Task: estimate the r²SCAN result for uranium trisilicide (Pm-3m, No. 221).
Answer: maximum local magnetic moment 1.07 μB, volume magnetization μ0M 0.00 T, absolute DOS spin polarization at EF 0.0 % and ferromagnetic stabilization energy relative to the lowest competing magnetic order -34 meV per magnetic atom